Computed values

| compound | symmetry | theory | remark | magnetic moment [μB per atom] |
|---|---|---|---|---|
| FeBa₃SbO₇ | Cmcm, #63 | r2SCAN+U | - | 0.0 |
| Ta2ZnGa5 | P-4m2 | DFT (r2SCAN) | - | 0.0 |
| CdTeI | C2/m, #12 | HSE06+D3 | - | 0.0 |
| Nb₃S₂ | I4/mmm, #139 | rev-vdW-DF2 | - | 0.0 |
| ReTiSi | P6̄2m, #189 | DFT (r2SCAN) | - | 0.0 |
| Zn₂PdBa₃ | C2/m, #12 | DFT (r2SCAN) | - | 0.0 |
| MnK₂F₈ | Pnma, #62 | r2SCAN+rVV10 | the magnetic order is undecided | 0.1 |
| Ti₄YLa₃O₁₄ | R3̄m, #166 | hybrid DFT (HSE06) | - | 0.0 |